Simulation summary

formula; case; method; remark; Hf 4f7/2 core-level shift with respect to the substrate line [eV]
hydroxylated monoclinic HfO2(-111) surface (2.3 terminal OH/nm², 2.3 bridging OH/nm²); "surface Hf atom (bonded to 6 O, and to I of the adsorbate; 1.5 Å below the adsorbate-free surface's top heavy atom) beside the adsorbed product of the step O-HfI3* + H2O → O-HfI2(OH)* + HI (earlier: HfI4 binds at O-H and loses I as HI), coverage 0.76 per nm²"; HSE06 ΔSCF on r2SCAN+rVV10 geometries; "its lab check passed, but had no case like this; the product may have lower forms; less sure for a transition metal in a compound"; 0.31